DFT results

| formula | symmetry | experimental value | theory | result |
|---|---|---|---|---|
| Cu9Fe10LiO20 | P2/m | - | r2SCAN+U | bulk modulus 157 GPa |
| alpha-CW2 | P-3m1 | density = 17.2 g/cm³ (Mo2C type, pycnometer); CW2 (hexagonal): cohesive energy = 8.44 eV per atom (atomization energy from thermochemical data at 298 K) | r2SCAN | density 16.82 g/cm³; cohesive energy 7.78 eV/atom; states at Fermi level 0.455 per eV per atom |